Calculated properties

With ωB97X-D3(BJ), we obtain for gaseous CoOI2 (name: diiodooxocobalt) (remark: a ground state's spin is unsure) a Co–O separation of 1.628 Å, a distance from central Co to ligand I of 2.586 Å, an I-Co-I bond angle of 77 ° and an I–Co–O interatomic angle of 142 °.

Calculations on gaseous Co(acac)3 (acac: acetylacetonate) with PBE0-D3(BJ) yield a distance from the Co center to the coordinated O atom of 1.875 Å, a partial charge on the central Co from intrinsic atomic orbitals of 1.35 e and a Bader charge on the central Co of 1.58 e.

Calculations on gaseous Co(O)H⁺ (quartet, rearranged, cation of: hydridooxocobalt) with ωB97X-D3(BJ) yield a Co–O separation of 1.712 Å, a Co–H separation of 2.433 Å and a H–Co–O interatomic angle of 18 °.

Calculations on gaseous CoOF2⁻ (quintet, anion of: difluorooxocobalt) with ωB97X-D3(BJ) yield a Co–O separation of 1.652 Å, a distance from central Co to ligand F of 1.841 Å, a F-Co-F bond angle of 112 ° and a F–Co–O interatomic angle of 124 °.

With ωB97X-D3(BJ), we obtain for the transition state of the gas-phase silylation Co(acac)2 + SiH4 → Co(SiH3)(acac) + Hacac (quartet path; Hacac: acetylacetone (enol), acac: acetylacetonate) a length of the breaking Co–O bond of 1.97 Å, a bond order (Mayer) of the Co–O bond undergoing cleavage of 0.55, a length of the breaking H–Si bond of 1.89 Å, a bond order (Mayer) of the H–Si bond undergoing cleavage of 0.37, a bond-forming Co···Si distance of 2.51 Å and a MBO of the forming Co–Si bond of 0.60.

Calculations on gaseous CoOI⁻ (quartet, anion of: iodooxocobalt) with ωB97X-D3(BJ) yield a Co–O separation of 1.660 Å, a Co–I separation of 2.520 Å and an I–Co–O interatomic angle of 180 °.

Calculations on the gas-phase protolysis Co(acac)2 + N2H4 → Co(NH2NH)(acac) + Hacac (Hacac: acetylacetone (enol), acac: acetylacetonate) with ωB97X-D3(BJ) yield a d(Co-O) for the reacting bond of reactant 1 of 1.95 Å, a Mayer bond order (MBO) of the reactive Co–O bond in the first reactant of 0.97, a Hirshfeld charge of Co in the first reactant of 0.43 e, a H–N bond length (reacting bond, second reactant) of 1.02 Å and a BO_Mayer(H–N) of the reacting bond in reactant 2 of 0.99.

With ωB97X-D3(BJ), we obtain for the transition state of the gas-phase ligand exchange Co(acac)2 + BH3 → CoH(acac) + BH2OC(CH3)(CHC(CH3)(O)) (quartet path, step 1 of 2; acac: acetylacetonate) a distance between the Co and O atoms whose bond is broken in the reaction of 2.01 Å, a Mayer bond order of the reaction's scissile Co–O bond of 0.63, a distance between the B and H atoms whose bond is broken in the reaction of 1.25 Å, a Mayer bond order of the reaction's scissile B–H bond of 0.80, a Co-H internuclear distance for the bond formed in going from reactants to products of 2.01 Å and a bond order (Mayer) of the Co–H bond formed on going from reactants to products of 0.21.